Simulation summary

BEEF-vdW run on V₂Co₂Zn intermetallic [P4/mbm, no. 127] finished: density of states within about 0.2 eV of the Fermi level = 0.783 states/eV per atom
DFT-LDA run on W₂MoS₄Te₂ [Cm, no. 8], two-dimensional crystal, layer count 1 (remark: doubtful) finished: ionization energy = 5.0 eV
vdW-DF-cx run on hafnium zirconium molybdenum nitride HfZrMoN₃ [P-6m2, no. 187], neutral Mo-site vacancy, cell size N_atoms = 48 finished: density of states within about 0.4 eV of the Fermi level = 0.494 states/eV per atom
DFT (PBEsol) run on ScIn2N3 [P3m1] finished: shear modulus (Hill average) = 48.29 GPa, Young's modulus (Hill average) = 129.9 GPa, elastic constant C11 = 230.0 GPa, elastic constant C12 = 110.3 GPa, elastic constant C13 = 87.40 GPa
MS0 run on Mg₃Y₂Au₄ intermetallic [P-3m1, no. 164], (11-20) facet, 9.5-Å-thick slab (remark: doubtful) finished: density of states within about 0.2 eV of the Fermi level = 0.568 states/eV per atom
HSE06 hybrid DFT run on InPS₂Se₂ [C2, no. 5], (100) facet, 14.7-Å-thick slab finished: calculated smallest direct gap = 2.657 eV
PBEsol+SOC run on lithium uranium nitride Li₂UN₂ [P-3m1, no. 164], (11-20) facet, 5.2-Å-thick slab (remark: doubtful) finished: magnetic moment = 0.1 μB per atom
DFT (PBEsol) run on Co2AuCuSn4 [P-3m1], (10-10) surface, 3.5 Å film finished: surface energy = 1.1 J/m²